Simulation summary

According to binary-encounter-Bethe (BEB) theory on Hartree-Fock orbitals with an ωB97M-V threshold, gaseous W(CO)5(NCMe) (name: (acetonitrile)pentacarbonyltungsten) (remark: not checked against measurements; its ionization threshold is unsure; Hartree-Fock's electronic state may differ from DFT's) has a total EI cross section (8 eV) of 0.452 Å², a total EI cross section (10 eV) of 1.89 Å², a total EI cross section (12 eV) of 3.15 Å², a total EI cross section (15 eV) of 4.68 Å², a total EI cross section (20 eV) of 8.36 Å² and a total EI cross section (30 eV) of 15.8 Å². At the binary-encounter-Bethe (BEB) theory on Hartree-Fock orbitals with an ωB97M-V threshold level, gaseous TiCpMe2 (name: (cyclopentadienyl)dimethyltitanium) (remark: not checked against measurements; Hartree-Fock's electronic state may differ from DFT's) shows a total EI cross section (8 eV) of 0.322 Å², a total EI cross section (10 eV) of 1.04 Å², a total EI cross section (12 eV) of 2.35 Å², a total EI cross section (15 eV) of 4.43 Å², a total EI cross section (20 eV) of 8.96 Å² and a total EI cross section (30 eV) of 15.3 Å². According to binary-encounter-Bethe (BEB) theory on Hartree-Fock orbitals with an ωB97M-V threshold, gaseous Rh(NO) (name: nitrosylrhodium) (remark: not checked against measurements; its ionization threshold is unsure; Hartree-Fock's electronic state may differ from DFT's) has a total EI cross section (8 eV) of 0.000226 Å², a total EI cross section (10 eV) of 0.301 Å², a total EI cross section (12 eV) of 1.14 Å², a total EI cross section (15 eV) of 2.38 Å², a total EI cross section (20 eV) of 4.07 Å² and a total EI cross section (30 eV) of 6.55 Å². At the binary-encounter-Bethe (BEB) theory on Hartree-Fock orbitals with an ωB97M-V threshold level, gaseous AlMe(NH2) (name: amido(methyl)aluminium) (remark: not checked against measurements) shows a total EI cross section (8 eV) of 0.202 Å², a total EI cross section (10 eV) of 0.663 Å², a total EI cross section (12 eV) of 1.21 Å², a total EI cross section (15 eV) of 2.28 Å², a total EI cross section (20 eV) of 4.35 Å² and a total EI cross section (30 eV) of 6.99 Å². At the binary-encounter-Bethe (BEB) theory on Hartree-Fock orbitals with an ωB97M-V threshold level, gaseous BH(OtBu) (name: (tert-butoxo)hydridoboron) (remark: not checked against measurements) shows a total EI cross section (8 eV) of 0.0969 Å², a total EI cross section (10 eV) of 0.394 Å², a total EI cross section (12 eV) of 0.650 Å², a total EI cross section (15 eV) of 1.41 Å², a total EI cross section (20 eV) of 4.21 Å² and a total EI cross section (30 eV) of 8.75 Å². According to binary-encounter-Bethe (BEB) theory on Hartree-Fock orbitals with an ωB97M-V threshold, gaseous Ta(NtBu)(NH2)2 (name: diamido(tert-butylimido)tantalum) (remark: not checked against measurements; Hartree-Fock's electronic state may differ from DFT's) has a total EI cross section (8 eV) of 0.212 Å², a total EI cross section (10 eV) of 0.706 Å², a total EI cross section (12 eV) of 1.71 Å², a total EI cross section (15 eV) of 4.00 Å², a total EI cross section (20 eV) of 8.94 Å² and a total EI cross section (30 eV) of 16.0 Å². According to binary-encounter-Bethe (BEB) theory on Hartree-Fock orbitals with an ωB97M-V threshold, gaseous Ir(acac)(chd) (name: (acetylacetonato)(1,3-cyclohexadiene)iridium) (remark: not checked against measurements; Hartree-Fock's electronic state may differ from DFT's) has a total EI cross section (8 eV) of 0.232 Å², a total EI cross section (10 eV) of 1.05 Å², a total EI cross section (12 eV) of 2.65 Å², a total EI cross section (15 eV) of 5.71 Å², a total EI cross section (20 eV) of 12.5 Å² and a total EI cross section (30 eV) of 23.0 Å². According to binary-encounter-Bethe (BEB) theory on Hartree-Fock orbitals with an ωB97M-V threshold, gaseous Ta(OMe)2 (name: dimethoxotantalum) (remark: not checked against measurements; Hartree-Fock's electronic state may differ from DFT's; a ground state's spin is unsure) has a total EI cross section (8 eV) of 0.322 Å², a total EI cross section (10 eV) of 1.18 Å², a total EI cross section (12 eV) of 1.98 Å², a total EI cross section (15 eV) of 3.50 Å², a total EI cross section (20 eV) of 6.11 Å² and a total EI cross section (30 eV) of 10.0 Å². According to binary-encounter-Bethe (BEB) theory on Hartree-Fock orbitals with an ωB97M-V threshold, gaseous ZrMeCl2 (name: dichloro(methyl)zirconium) (remark: not checked against measurements; Hartree-Fock's electronic state may differ from DFT's) has a total EI cross section (8 eV) of 0.0474 Å², a total EI cross section (10 eV) of 0.317 Å², a total EI cross section (12 eV) of 0.640 Å², a total EI cross section (15 eV) of 2.15 Å², a total EI cross section (20 eV) of 5.61 Å² and a total EI cross section (30 eV) of 9.82 Å². At the binary-encounter-Bethe (BEB) theory on Hartree-Fock orbitals with an ωB97M-V threshold level, gaseous Ru(CO)(CNMe) (name: carbonyl(methyl isocyanide)ruthenium) (remark: not checked against measurements; Hartree-Fock's electronic state may differ from DFT's; a ground state's spin is unsure) shows a total EI cross section (8 eV) of 0.364 Å², a total EI cross section (10 eV) of 1.22 Å², a total EI cross section (12 eV) of 2.32 Å², a total EI cross section (15 eV) of 3.93 Å², a total EI cross section (20 eV) of 6.87 Å² and a total EI cross section (30 eV) of 11.4 Å². According to binary-encounter-Bethe (BEB) theory on Hartree-Fock orbitals with an ωB97M-V threshold, gaseous Cu(acac)(PH3) (name: (acetylacetonato)(phosphine)copper) (remark: not checked against measurements; its ionization threshold is unsure; Hartree-Fock's electronic state may differ from DFT's) has a total EI cross section (8 eV) of 0.0595 Å², a total EI cross section (10 eV) of 0.512 Å², a total EI cross section (12 eV) of 1.08 Å², a total EI cross section (15 eV) of 2.36 Å², a total EI cross section (20 eV) of 6.18 Å² and a total EI cross section (30 eV) of 12.4 Å². According to binary-encounter-Bethe (BEB) theory on Hartree-Fock orbitals with an ωB97M-V threshold, gaseous Si(NHSiMe3) (name: (trimethylsilylamido)silicon) (remark: not checked against measurements) has a total EI cross section (8 eV) of 0.592 Å², a total EI cross section (10 eV) of 1.18 Å², a total EI cross section (12 eV) of 1.96 Å², a total EI cross section (15 eV) of 3.72 Å², a total EI cross section (20 eV) of 7.76 Å² and a total EI cross section (30 eV) of 13.2 Å². According to binary-encounter-Bethe (BEB) theory on Hartree-Fock orbitals with an ωB97M-V threshold, gaseous BMe(OEt) (name: ethoxo(methyl)boron) (remark: not checked against measurements) has a total EI cross section (8 eV) of 0.134 Å², a total EI cross section (10 eV) of 0.444 Å², a total EI cross section (12 eV) of 0.706 Å², a total EI cross section (15 eV) of 1.36 Å², a total EI cross section (20 eV) of 3.73 Å² and a total EI cross section (30 eV) of 7.47 Å². At the binary-encounter-Bethe (BEB) theory on Hartree-Fock orbitals with an ωB97M-V threshold level, gaseous Ga(NEt2)3 (name: tris(diethylamido)gallium) (remark: not checked against measurements) shows a total EI cross section (8 eV) of 0.117 Å², a total EI cross section (10 eV) of 0.729 Å², a total EI cross section (12 eV) of 1.69 Å², a total EI cross section (15 eV) of 4.71 Å², a total EI cross section (20 eV) of 13.3 Å² and a total EI cross section (30 eV) of 26.6 Å². According to binary-encounter-Bethe (BEB) theory on Hartree-Fock orbitals with an ωB97M-V threshold, gaseous Ta(NtBu)(NMe2)3 (name: (tert-butylimido)tris(dimethylamido)tantalum) (remark: not checked against measurements; Hartree-Fock's electronic state may differ from DFT's) has a total EI cross section (8 eV) of 0.125 Å², a total EI cross section (10 eV) of 0.772 Å², a total EI cross section (12 eV) of 2.20 Å², a total EI cross section (15 eV) of 5.39 Å², a total EI cross section (20 eV) of 13.8 Å² and a total EI cross section (30 eV) of 26.6 Å². At the binary-encounter-Bethe (BEB) theory on Hartree-Fock orbitals with an ωB97M-V threshold level, gaseous Al(OMe)2 (name: dimethoxoaluminium) (remark: not checked against measurements) shows a total EI cross section (8 eV) of 0.00612 Å², a total EI cross section (10 eV) of 0.339 Å², a total EI cross section (12 eV) of 0.655 Å², a total EI cross section (15 eV) of 1.71 Å², a total EI cross section (20 eV) of 3.89 Å² and a total EI cross section (30 eV) of 7.42 Å². According to binary-encounter-Bethe (BEB) theory on Hartree-Fock orbitals with an ωB97M-V threshold, gaseous ZrEtCl2 (name: dichloro(ethyl)zirconium) (remark: not checked against measurements; Hartree-Fock's electronic state may differ from DFT's) has a total EI cross section (8 eV) of 0.174 Å², a total EI cross section (10 eV) of 0.486 Å², a total EI cross section (12 eV) of 0.964 Å², a total EI cross section (15 eV) of 2.78 Å², a total EI cross section (20 eV) of 6.60 Å² and a total EI cross section (30 eV) of 11.6 Å². According to binary-encounter-Bethe (BEB) theory on Hartree-Fock orbitals with an ωB97M-V threshold, gaseous RhCp(C2H4)(CO) (name: carbonyl(cyclopentadienyl)(ethylene)rhodium) (remark: not checked against measurements; Hartree-Fock's electronic state may differ from DFT's) has a total EI cross section (8 eV) of 0.111 Å², a total EI cross section (10 eV) of 0.668 Å², a total EI cross section (12 eV) of 1.67 Å², a total EI cross section (15 eV) of 3.77 Å², a total EI cross section (20 eV) of 8.21 Å² and a total EI cross section (30 eV) of 15.4 Å². According to binary-encounter-Bethe (BEB) theory on Hartree-Fock orbitals with an ωB97M-V threshold, gaseous AlH(OtBu) (name: (tert-butoxo)hydridoaluminium) (remark: not checked against measurements) has a total EI cross section (8 eV) of 0.145 Å², a total EI cross section (10 eV) of 0.575 Å², a total EI cross section (12 eV) of 0.961 Å², a total EI cross section (15 eV) of 2.25 Å², a total EI cross section (20 eV) of 5.60 Å² and a total EI cross section (30 eV) of 10.5 Å². At the binary-encounter-Bethe (BEB) theory on Hartree-Fock orbitals with an ωB97M-V threshold level, gaseous Co(CO)2 (name: dicarbonylcobalt) (remark: not checked against measurements; Hartree-Fock's electronic state may differ from DFT's) shows a total EI cross section (8 eV) of 0.150 Å², a total EI cross section (10 eV) of 0.519 Å², a total EI cross section (12 eV) of 0.877 Å², a total EI cross section (15 eV) of 1.30 Å², a total EI cross section (20 eV) of 2.48 Å² and a total EI cross section (30 eV) of 4.91 Å². According to binary-encounter-Bethe (BEB) theory on Hartree-Fock orbitals with an ωB97M-V threshold, gaseous BHEt (name: ethylhydridoboron) (remark: not checked against measurements) has a total EI cross section (8 eV) of 0.0369 Å², a total EI cross section (10 eV) of 0.340 Å², a total EI cross section (12 eV) of 0.610 Å², a total EI cross section (15 eV) of 1.28 Å², a total EI cross section (20 eV) of 3.06 Å² and a total EI cross section (30 eV) of 5.70 Å². At the binary-encounter-Bethe (BEB) theory on Hartree-Fock orbitals with an ωB97M-V threshold level, gaseous Rh(CO)(CNMe) (name: carbonyl(methyl isocyanide)rhodium) (remark: not checked against measurements; Hartree-Fock's electronic state may differ from DFT's) shows a total EI cross section (8 eV) of 0.165 Å², a total EI cross section (10 eV) of 0.677 Å², a total EI cross section (12 eV) of 1.51 Å², a total EI cross section (15 eV) of 2.87 Å², a total EI cross section (20 eV) of 5.49 Å² and a total EI cross section (30 eV) of 9.78 Å². At the binary-encounter-Bethe (BEB) theory on Hartree-Fock orbitals with an ωB97M-V threshold level, gaseous Ru(MeCp)(NH2) (name: amido(methylcyclopentadienyl)ruthenium) (remark: not checked against measurements; Hartree-Fock's electronic state may differ from DFT's) shows a total EI cross section (8 eV) of 0.231 Å², a total EI cross section (10 eV) of 0.884 Å², a total EI cross section (12 eV) of 2.24 Å², a total EI cross section (15 eV) of 4.44 Å², a total EI cross section (20 eV) of 8.90 Å² and a total EI cross section (30 eV) of 15.4 Å². At the binary-encounter-Bethe (BEB) theory on Hartree-Fock orbitals with an ωB97M-V threshold level, gaseous Ni(dmamp)2 (name: bis(1-dimethylamino-2-methyl-2-propoxo)nickel) (remark: not checked against measurements; Hartree-Fock's electronic state may differ from DFT's) shows a total EI cross section (8 eV) of 0.239 Å², a total EI cross section (10 eV) of 0.603 Å², a total EI cross section (12 eV) of 1.39 Å², a total EI cross section (15 eV) of 3.96 Å², a total EI cross section (20 eV) of 11.3 Å² and a total EI cross section (30 eV) of 23.5 Å². According to binary-encounter-Bethe (BEB) theory on Hartree-Fock orbitals with an ωB97M-V threshold, gaseous ScCp (name: (cyclopentadienyl)scandium) (remark: not checked against measurements; Hartree-Fock's electronic state may differ from DFT's) has a total EI cross section (8 eV) of 1.60 Å², a total EI cross section (10 eV) of 2.91 Å², a total EI cross section (12 eV) of 4.32 Å², a total EI cross section (15 eV) of 5.99 Å², a total EI cross section (20 eV) of 8.85 Å² and a total EI cross section (30 eV) of 12.6 Å². According to binary-encounter-Bethe (BEB) theory on Hartree-Fock orbitals with an ωB97M-V threshold, gaseous InH(NEtMe) (name: (ethylmethylamido)hydridoindium) (remark: not checked against measurements) has a total EI cross section (8 eV) of 0.0983 Å², a total EI cross section (10 eV) of 0.632 Å², a total EI cross section (12 eV) of 1.34 Å², a total EI cross section (15 eV) of 2.78 Å², a total EI cross section (20 eV) of 5.91 Å² and a total EI cross section (30 eV) of 10.4 Å². At the binary-encounter-Bethe (BEB) theory on Hartree-Fock orbitals with an ωB97M-V threshold level, gaseous RhCp(CNMe) (name: (cyclopentadienyl)(methyl isocyanide)rhodium) (remark: not checked against measurements; Hartree-Fock's electronic state may differ from DFT's; a ground state's spin is unsure) shows a total EI cross section (8 eV) of 0.523 Å², a total EI cross section (10 eV) of 1.51 Å², a total EI cross section (12 eV) of 2.81 Å², a total EI cross section (15 eV) of 5.10 Å², a total EI cross section (20 eV) of 9.61 Å² and a total EI cross section (30 eV) of 16.4 Å². According to binary-encounter-Bethe (BEB) theory on Hartree-Fock orbitals with an ωB97M-V threshold, gaseous ZrCpMe (name: (cyclopentadienyl)(methyl)zirconium) (remark: not checked against measurements; Hartree-Fock's electronic state may differ from DFT's) has a total EI cross section (8 eV) of 0.727 Å², a total EI cross section (10 eV) of 1.75 Å², a total EI cross section (12 eV) of 3.33 Å², a total EI cross section (15 eV) of 5.55 Å², a total EI cross section (20 eV) of 9.62 Å² and a total EI cross section (30 eV) of 15.1 Å². At the binary-encounter-Bethe (BEB) theory on Hartree-Fock orbitals with an ωB97M-V threshold level, gaseous AlH(NHMe) (name: hydrido(methylamido)aluminium) (remark: not checked against measurements) shows a total EI cross section (8 eV) of 0.120 Å², a total EI cross section (10 eV) of 0.580 Å², a total EI cross section (12 eV) of 1.20 Å², a total EI cross section (15 eV) of 2.31 Å², a total EI cross section (20 eV) of 4.34 Å² and a total EI cross section (30 eV) of 6.98 Å². According to binary-encounter-Bethe (BEB) theory on Hartree-Fock orbitals with an ωB97M-V threshold, gaseous Mo(NMe2) (name: (dimethylamido)molybdenum) (remark: not checked against measurements; Hartree-Fock's electronic state may differ from DFT's) has a total EI cross section (8 eV) of 0.628 Å², a total EI cross section (10 eV) of 1.47 Å², a total EI cross section (12 eV) of 2.51 Å², a total EI cross section (15 eV) of 4.24 Å², a total EI cross section (20 eV) of 7.20 Å² and a total EI cross section (30 eV) of 11.1 Å². According to binary-encounter-Bethe (BEB) theory on Hartree-Fock orbitals with an ωB97M-V threshold, gaseous Au(NH3) (name: amminegold) (remark: not checked against measurements; Hartree-Fock's electronic state may differ from DFT's) has a total EI cross section (8 eV) of 0.298 Å², a total EI cross section (10 eV) of 0.776 Å², a total EI cross section (12 eV) of 1.43 Å², a total EI cross section (15 eV) of 2.82 Å², a total EI cross section (20 eV) of 4.82 Å² and a total EI cross section (30 eV) of 7.53 Å². According to binary-encounter-Bethe (BEB) theory on Hartree-Fock orbitals with an ωB97M-V threshold, gaseous RuCp(allyl) (name: (allyl)(cyclopentadienyl)ruthenium) (remark: not checked against measurements; Hartree-Fock's electronic state may differ from DFT's) has a total EI cross section (8 eV) of 0.298 Å², a total EI cross section (10 eV) of 0.989 Å², a total EI cross section (12 eV) of 2.48 Å², a total EI cross section (15 eV) of 4.98 Å², a total EI cross section (20 eV) of 9.88 Å² and a total EI cross section (30 eV) of 17.1 Å².